formula	space group	method	ΔEf [eV per atom]	lab value
orthorhombic NaLi2(BF4)3	Cmcm, orthorhombic	r²SCAN	-3.17	-
orthorhombic BaIn	Cmcm, orthorhombic	r²SCAN	-0.58	-
monoclinic NiCr2Se2S2	C2/m, monoclinic	r²SCAN	-0.80	-
tetragonal Mn2PdH	I-4m2, tetragonal	r²SCAN	-0.21	-
ZrSb	Cmcm	r²SCAN+rVV10	-0.84	-
rhombohedral Na2PdAg3	R-3m, rhombohedral	GGA-PBE	-0.14	-
RhPb2	I4/mmm	r²SCAN	-0.04	-
Ra2LaI4Br3	P21	r²SCAN+rVV10	-2.08	-
Th3In2	P4/mbm	r²SCAN	-0.29	-
CsMgBr3	P63/mmc	r²SCAN+rVV10	-1.91	-
CaRh2PtB2	Cmmm	r²SCAN	-0.66	-
tetragonal V2O5	P-4m2, tetragonal	r²SCAN	-2.46	V2O5 (Pmmn): formation enthalpy = -373 kcal/mol (298 K)
tetragonal ScIr2In	P4/mmm, tetragonal	GGA-PBEsol	-0.58	-
orthorhombic KGe7As8P3	Pmc2_1, orthorhombic	r²SCAN+rVV10	-0.10	-
tetragonal LiCa2CuBi4	P-4m2, tetragonal	r²SCAN+rVV10	-0.52	-
PdAu2	C2/m	r²SCAN	-0.10	-